r2SCAN gives interstitial hydrogen in the asymmetric Σ75 52.2° grain boundary (3 $\bar{4}$ 0)/(2 $\bar{1}$1 10) of body-centred cubic molybdenum (site ranked 148 of 210 from the most stable by a learned potential, 0.67 solute atoms per nm²) (remark: not checked against measurements) a segregation energy, E$_{seg}$ = E(segregated) − E(most stable site in bulk Mo) of -0.17 eV.